Computed values

the aqueous equilibrium [Zr(H3SiO4)(OH)(H2O)6]²⁺ ⇌ [Zr(H3SiO4)(OH)2(H2O)3]⁺ + 2 H2O + H⁺, ligand, in any protonation state: silicate by ωB97M-V/C-PCM//B3LYP-D4 with no outer waters and a literature proton hydration energy (remark: the same calculation in ωB97M-V/SMD missed its lab check) → pKa at 25 °C -9.1
loss of H⁺ from [Mn(C₃H₃O₄)(H₂O)₄]⁺ to give [Mn(C₃H₂O₄)(H₂O)₄] in water, ligand, in any protonation state: malonate by ωB97M-V/SMD//B3LYP-D4 with no outer waters and a literature proton hydration energy (remark: this method missed its lab check; the method's mean absolute error on like measurements is 4.1 log units) → pKa at 25 °C 0.5, standard Gibbs energy of reaction at 25 °C 2.7 kJ/mol
protolytic equilibrium [Sn(C₂O₄)(H₂O)₂] ⇌ H⁺ + [Sn(C₂O₄)(OH)]⁻ + H₂O in aqueous medium, ligand, in any protonation state: oxalate by DLPNO-CCSD(T)/CBS//B3LYP-D4 plus ωB97M-V/SMD solvation with no outer waters and a literature proton hydration energy (remark: the same calculation in ωB97M-V/SMD missed its lab check; the method's mean absolute error on like measurements is 4.4 log units) → pKa at 25 °C 3.1
the aqueous equilibrium [Ag(CH2N5)(H2O)] ⇌ [Ag(CH2N5)(OH)]⁻ + H⁺, ligand, in any protonation state: 5-aminotetrazolate by r²SCAN-D4/SMD//B3LYP-D4 with 12 explicit outer waters (remark: the same calculation in ωB97M-V/SMD missed its lab check; the method's mean absolute error on like measurements is 2.6 log units) → pKa at 25 °C 6.9
loss of H⁺ and H₂O from aqueous [CeF₄(H₂O)₃]⁻ to give [CeF₄(OH)(H₂O)]²⁻ by PBE0-D3(BJ)/SMD//B3LYP-D4 with 12 explicit outer waters (remark: the same calculation in ωB97M-V/SMD missed its lab check; the method's mean absolute error on like measurements is 2.2 log units) → pKa at 25 °C 9.6
protolytic equilibrium [Bi(C₆H₅O₇)(H₂O)₄] ⇌ H⁺ + [Bi(C₆H₄O₇)(H₂O)₃]⁻ + H₂O in aqueous medium, ligand, in any protonation state: citrate by r²SCAN-D4/SMD//B3LYP-D4 with 12 explicit outer waters (remark: the same calculation in ωB97M-V/SMD missed its lab check; the method's mean absolute error on like measurements is 2.6 log units) → pKa at 25 °C 4.0
protolytic equilibrium [Pb(C₆H₄O₂)(H₂O)₂] ⇌ H⁺ + [Pb(C₆H₄O₂)(OH)]⁻ + H₂O in aqueous medium, ligand, in any protonation state: catecholate by ωB97M-V/SMD//B3LYP-D4 with 12 explicit outer waters plus a DLPNO-CCSD(T) correction found without them (remark: the same calculation in ωB97M-V/SMD missed its lab check; the method's mean absolute error on like measurements is 1.9 log units) → pKa at 25 °C 10.6
aqueous-phase deprotonation [Ru(C₂H₃N₃)₂(H₂O)₄]³⁺ → [Ru(C₂H₃N₃)₂(OH)(H₂O)₃]²⁺ + H⁺, ligand, in any protonation state: 1,2,4-triazole by ωB97M-V/SMD//B3LYP-D4 with 12 explicit outer waters (remark: this method missed its lab check; the method's mean absolute error on like measurements is 1.6 log units) → pKa at 25 °C 0.2, standard Gibbs energy of reaction at 25 °C 1.2 kJ/mol
the aqueous equilibrium [Mg(C4H4O6)(H2O)5] ⇌ [Mg(C4H3O6)(H2O)4]⁻ + H2O + H⁺, ligand, in any protonation state: L-tartrate by ωB97M-V/C-PCM//B3LYP-D4 with no outer waters and a literature proton hydration energy (remark: the same calculation in ωB97M-V/SMD missed its lab check) → pKa at 25 °C 18.1
the aqueous equilibrium [Sc(C5H7O2)(H2O)5]²⁺ ⇌ [Sc(C5H7O2)(OH)(H2O)3]⁺ + H2O + H⁺, ligand, in any protonation state: acetylacetonate by ωB97M-V/SMD//B3LYP-D4 with 12 explicit outer waters (remark: this method missed its lab check; the method's mean absolute error on like measurements is 1.6 log units) → pKa at 25 °C 2.4, standard Gibbs energy of reaction at 25 °C 13.4 kJ/mol
aqueous-phase conversion of [Fe(C₂H₇O₇P₂)(H₂O)₅]⁺ to [Fe(C₂H₆O₇P₂)(H₂O)₄] with release of H₂O and H⁺, ligand, in any protonation state: 1-hydroxyethane-1,1-diphosphonate by r²SCAN-D4/SMD//B3LYP-D4 with no outer waters and a literature proton hydration energy (remark: the same calculation in ωB97M-V/SMD missed its lab check; the method's mean absolute error on like measurements is 4.0 log units) → pKa at 25 °C -2.6
the aqueous equilibrium [Pb(C6H6O7)(H2O)5] ⇌ [Pb(C6H5O7)(H2O)2]⁻ + 3 H2O + H⁺, ligand, in any protonation state: citrate by LC-ωPBE-D3(BJ)/SMD//B3LYP-D4 with no outer waters and a literature proton hydration energy (remark: the same calculation in ωB97M-V/SMD missed its lab check; the method's mean absolute error on like measurements is 4.1 log units) → pKa at 25 °C -1.2